* pristine NiSi(010) in the Pnma setting with b as the smallest lattice parameter, C atom (in C8H13Pt; bonded to 3 H and Pt; C-Pt 2.07 Å) of reacted Pt(MeCp)Me3 (split into C8H13Pt (on Si) and CH3 (on Si)), θ = 0.89 nm⁻²: r²SCAN on r²SCAN+rVV10 geometries (remark: the thin slab distorts; the surface is metastable, as it has a lower form; other products may be lower) net Bader charge of the carbon atom in the ground state -0.15 e, net Bader charge of the core-ionized carbon atom, core-hole charge included -1.08 e, screening electrons gained by the adsorbate with the core hole (Bader count, which overstates charge transfer) 0.52
* hydroxylated monoclinic HfO2(-111) surface (2.3 terminal OH/nm², 2.3 bridging OH/nm²), C atom (in C9H24HfN3; bonded to 2 H, N and C; one of 3 alike) of the adsorbed product of the step O-H* + Hf(NEtMe)4 → O-Hf(NEtMe)3* + HNEtMe, θ = 0.76 nm⁻²: r²SCAN on r²SCAN+rVV10 geometries (remark: the product may have lower forms) net Bader charge of the carbon atom in the ground state 0.34 e, net Bader charge of the core-ionized carbon atom, core-hole charge included -0.74 e, screening electrons gained by the adsorbate with the core hole (Bader count, which overstates charge transfer) 0.15, spread of the C 1s initial-state shifts across like atoms (highest minus lowest) 0.19 eV
* α-cristobalite SiO2(101) slab with single (Q3) silanols at a coverage of 4.9 nm⁻², C atom (in C9H22N3, which has no bond to the surface; bonded to 3 H and N; one of 2 alike) of reacted N,N'-diisopropyl-N'',N''-dimethylguanidine (turned into C9H22N3 (with H from the slab, with no bond to the surface)), θ = 0.61 nm⁻²: r²SCAN on r²SCAN+rVV10 geometries (remark: other products may be lower) net Bader charge of the carbon atom in the ground state 0.37 e, net Bader charge of the core-ionized carbon atom, core-hole charge included -0.77 e, screening electrons gained by the adsorbate with the core hole (Bader count, which overstates charge transfer) 0.06, spread of the C 1s initial-state shifts across like atoms (highest minus lowest) 0.06 eV
* p(2×2)-O/Ir(111) (0.25 ML, fcc hollow), C atom (bonded to 3 H and Si; one of 3 alike) of intact adsorbed SiMe3Cl, θ = 0.98 nm⁻²: r²SCAN on r²SCAN+rVV10 geometries (remark: at best metastable, as a reacted form is lower) net Bader charge of the carbon atom in the ground state -0.70 e, spread of the C 1s initial-state shifts across like atoms (highest minus lowest) 0.18 eV
* gaseous (tert-butylimido)tris(ethylmethylamido)tantalum (Ta(NtBu)(NEtMe)3), C atom (bonded to 2 H, N and C; one of 3 alike), isolated-molecule calculation: r²SCAN on r²SCAN+rVV10 geometries net Bader charge of the carbon atom in the ground state 0.40 e, net Bader charge of the core-ionized carbon atom, core-hole charge included -0.73 e, spread of the C 1s initial-state shifts across like atoms (highest minus lowest) 0.11 eV
* gaseous (3-aminopropyl)triethoxysilane (APTES), C atom (bonded to 2 H, O and C; one of 3 alike), isolated-molecule calculation: r²SCAN on r²SCAN+rVV10 geometries net Bader charge of the carbon atom in the ground state 0.50 e, net Bader charge of the core-ionized carbon atom, core-hole charge included -0.56 e, spread of the C 1s initial-state shifts across like atoms (highest minus lowest) 0.23 eV
* 4H-silicon carbide, B-on-C substitution, 4H polytype, charge -1, on the C site with 4 Si at 1.89 Å, atom: C with 4 Si at 1.86 to 1.90 Å, 3.1 Å from the defect: DFT-r2SCAN net Bader charge on C in the ground state -2.74 e, change in C Bader charge relative to the perfect crystal -0.01 e
* bare CoSi2(111), ending in a Si-Co-Si trilayer, C atom (bonded to 3 H and C; one of 4 alike) of intact adsorbed Hf(NEtMe)4, coverage 0.91 per nm²: r²SCAN on r²SCAN+rVV10 geometries (remark: the hole is probably overscreened in this small cell) net Bader charge of the core-ionized carbon atom, core-hole charge included -1.10 e, screening electrons gained by the adsorbate with the core hole (Bader count, which overstates charge transfer) 0.54
* non-crystalline Al2O3 carrying 7.2 OH per nm² of surface, C atom (bonded to N and 3 C) of intact adsorbed tBuNH2, θ = 0.90 nm⁻²: r²SCAN on r²SCAN+rVV10 geometries (remark: one small patch, and a learned potential made the glass; the surface is metastable, as it has a lower form) net Bader charge of the carbon atom in the ground state 0.39 e, net Bader charge of the core-ionized carbon atom, core-hole charge included -0.72 e, screening electrons gained by the adsorbate with the core hole (Bader count, which overstates charge transfer) 0.10
* clean (111) surface of copper, C atom (bonded to 2 C and S) of intact adsorbed PhSH, θ = 1.14 nm⁻²: r²SCAN on r²SCAN+rVV10 geometries net Bader charge of the carbon atom in the ground state -0.30 e, net Bader charge of the core-ionized carbon atom, core-hole charge included -1.27 e, screening electrons gained by the adsorbate with the core hole (Bader count, which overstates charge transfer) 0.73
* pristine RuAl(110), C atom (bonded to 3 H and B) of intact adsorbed BMe3, θ = 1.00 nm⁻²: r²SCAN on r²SCAN+rVV10 geometries net Bader charge of the carbon atom in the ground state -0.68 e, net Bader charge of the core-ionized carbon atom, core-hole charge included -1.39 e, screening electrons gained by the adsorbate with the core hole (Bader count, which overstates charge transfer) 0.52
* bare Rh(111), C atom (in CH3; bonded to 3 H, and to 2 Rh of the surface; one of 2 alike) of reacted SiMe3(NHSiMe3) (split into C4H13NSi2 (on Rh) and 2 × CH3 (on Rh)), coverage 1.01 per nm²: r²SCAN on r²SCAN+rVV10 geometries (remark: other products may be lower) net Bader charge of the carbon atom in the ground state -0.32 e, net Bader charge of the core-ionized carbon atom, core-hole charge included -1.07 e, screening electrons gained by the adsorbate with the core hole (Bader count, which overstates charge transfer) 0.80, spread of the C 1s initial-state shifts across like atoms (highest minus lowest) 0.06 eV